Calculated properties

orthorhombic potassium sodium iodide KNa3I4 (Cmmm) / r2SCAN meta-GGA / theoretical minimum direct energy gap: 4.344 eV
cubic intermetallic CdScPdNi (P-43m) / PET-OMat-S (machine-learned potential) / bulk modulus: 106 GPa